Computed values

1. RbGeI3 (Pm-3m): DFT (r2SCAN) computed band gap 0.49 eV